Calculated properties

formula	theory	result
Si0.03125Ge0.96875/Zn0.3125Cd0.625Mg0.0625S on GaAs(110)	HSE06 with spin–orbit coupling	hole barrier from the first layer into the second 2.066 eV; calculated first layer's gap 0.720 eV; calculated second layer's gap 2.485 eV
CZTSe(100) grown on strontium cyanamide (01-12)	r²SCAN+rVV10	work of separation 0.22 J/m²; shortest distance across 2.86 Å; interface dipole 0.53 eV